DFT results

N at the asymmetric 52.2° grain boundary (3 $\bar{4}$ 0)/(2 $\bar{1}$1 10) (Σ75) in fcc Rh, lowest arrangement found, 3.69 solute atoms per nm² | PBEsol (remark: not checked against measurements; the solute changed the boundary's structure; a lower structure may exist) | mean segregation energy per solute atom from the most favorable site in bulk Rh, negative if bound: -1.25 eV